GGA-PBEsol run on TiAgB (Cmcm), biaxial ε_∥ = -1.2%, (100) plane finished: density of states N(E) averaged over approximately E_F ± 0.2 eV = 0.382 states/eV per atom, half-trace of the in-plane stress tensor (compression negative) = -3.354 GPa
r2SCAN+SOC run on Ti4ZrCu (P4/mmm) finished: atomic volume = 17.2 Å^3/atom
RS-DDH run on Sr4PBiO (I4mm) finished: calculated bandgap = 1.79 eV
HSE06 hybrid DFT run on In6AlP5As2 (R3m) finished: calculated E_g (direct) = 1.151 eV, m_h* (harmonic average over directions) = 0.221 m_e
LC-ωPBE run on NaScS2 (P-3m1) finished: calculated bandgap = 7.63 eV
r2SCAN meta-GGA run on InSi (Cmcm) finished: density of states N(E) averaged over approximately E_F ± 0.4 eV = 0.409 states/eV per atom
PET-OMat-S (machine-learned potential) run on NbTiSi (Fmmm) finished: formation energy per atom = -0.65 eV/atom
r2SCAN+D3(BJ) run on Sb2S2Se (R-3m), external pressure of 2 GPa (remark: without LO-TO splitting) finished: highest phonon wavenumber at q = 0 (without LO–TO splitting) = 293 1/cm
mBJ run on ScAuS2 (R3m) finished: conduction-band effective mass = 0.56 m_e
r2SCAN+D3(BJ) run on K2Pd3Se4 (Fmmm) finished: conduction-band effective mass = 0.57 m_e
HSE06 hybrid DFT run on CaN6 (Fddd) finished: calculated E_g (direct) = 4.806 eV
GGA-PBEsol run on LaAg3Al2 (Cmmm) finished: electron-phonon resistivity at 300 K = 17.4 uOhm cm
HSE06 hybrid DFT run on Hf4Si3Ge (Pm), keeping the Pt4Si3Ge lattice finished: calculated bandgap = 0.00 eV
WC run on BAl2P2As (P3m1) (remark: doubtful) finished: conduction-band effective mass = 0.20 m_e
PET-OMAD-S (machine-learned potential) run on SrPdSb (P-6m2) (remark: without LO-TO splitting) finished: highest phonon wavenumber at q = 0 (without LO–TO splitting) = 195 1/cm
GGA-PBEsol run on CsYSnCl6 (P312) finished: calculated E_g (direct) = 3.873 eV